Calculated properties

compound  symmetry  case  method  remark  result
4H-SiC  P63mc  Mg on Si's site next to P on C's site, 4H polytype, charge +1, nearly C3v symmetry, local vibrational mode: the 2nd highest of 3, mostly of atoms other than the defect's Mg, in a phonon gap  RPBE at r2SCAN's lattice  its lab check passed, but had no case like this; the ground state's spin is unsure  vibrational wavenumber in the harmonic approximation using a cell with 96 sites and a single k point 712 1/cm
the reaction CH3CH2OH* → CH3CH2O* + H* on Ru(0001) precovered with 9.8 CO per nm²  -  1.02 nm² cell  r2SCAN+rVV10//rev-vdW-DF2  the same calculation in rev-vdW-DF2 missed its lab check on clean surfaces' barriers; the barrier may be too high, as the path starts above the reactants' lowest state; any barrier to entering the layer is left out  saddle-point energy with respect to the gaseous reactant -0.13 eV
gaseous ZrCl3(NSi2H6)  -  name: trichloro(disilylamido)zirconium  G0W0@ωB97X-D3(BJ)//ωB97X-D3(BJ)  not checked against measurements  BE of occupied level 13 (levels counted from the highest, degeneracies grouped) 24.4 eV; BE of occupied level 14 (levels counted from the highest, degeneracies grouped) 25.7 eV; BE of occupied level 15 (levels counted from the highest, degeneracies grouped) 38.4 eV
polar orthorhombic (Pca21) HfO2 with Er on 6.25% of the cation sites and compensating vacancies on 1.56% of the O sites  -  (111) film at +2% biaxial strain, one quasi-random Hf30Er2O63 cell, uniform polarization reversal through the tetragonal structure  r2SCAN+rVV10  the tetragonal structure is distorted  mean anion displacement between the two polarization states, relative to the cations 0.495 Å; Z* of an anion averaged over its travel -1.93 e